Calculated properties

DD-PBE0 on HSE06 geometries gives Cu on Ti's site in anatase TiO2 (I41/amd) (charge -1, spin 1, about D2d symmetry, nucleus: Cu with 6 O at 1.96 to 1.99 Å, part of the defect and with the most spin) (remark: not checked against measurements) a quadrupole coupling eQVzz/h of ⁶³Cu of 10.8 MHz.